Calculated properties

Crystal & System & Theory & Remark & Result \\
\hline
HfO$_2$(-111) (monoclinic, hydroxylated, terminal OH 2.3/nm², bridging OH 2.3/nm²) & band of the bend of OH bonded to two Hf (the highest in wavenumber of 3 such; one mode per cell) at the reacting site after the step O-H* + HfBr4 → O-HfBr3* + HBr, A$_{cell}$ = 1.3 nm² & rev-vdW-DF2 & such values missed their lab check in r2SCAN+rVV10; the product may have lower forms & harmonic wavenumber 1080 cm⁻¹ \\
α-cristobalite SiO2(101) with 4.9 single silanols per nm² & reaction O-Al(NMe2)2* + NH3 → O-Al(NH2)(NMe2)* + HNMe2 (co-reactant's ligand exchange; following O-H* + Al(NMe2)3 → O-Al(NMe2)2* + HNMe2; the grafted Al is bonded to one O and one OH of the surface), 1.63 nm² cell & r2SCAN+rVV10 & this method missed its lab check on barriers; a higher saddle may lie on the way; the saddle covers only a later part of the step & forward barrier from the adsorbed state 0.02 eV; saddle-point energy relative to the reactant asymptote -0.90 eV \\
bare tetragonal SrTiO3(001), TiO2-ended & ordered monolayer of the thiol C4H10S (R-SH → RS* + H*, R = butyl, H* on a surface anion) & rev-vdW-DF2 & this kind of calculation missed its lab check; at one density or more, protons moved, so the layer isn't quite the equation's product & coverage Γ with the lowest energy per adsorbed molecule (3.3 or 4.95) 4.95 molecules/nm² \\
reaction Ru(hfac)2(CO)2* → Ru(CF3C(O)CC(CF3)O)(hfac)(CO)2* + H* on Ru(0001) precovered with 13.2 Al per nm² & 1.59 nm² cell, hfac: hexafluoroacetylacetonate & RPBE//rev-vdW-DF2 & the barrier may be too high, as the path starts above the reactants' lowest state; the surface itself rearranges; the layer rearranges into a higher form than its reference, and a lower one may exist; the search may have missed a lower arrangement of the layer; the clean surface was searched harder than the layer & ΔE$_a$,app (covered − clean), with gas-phase reference states -0.20 eV \\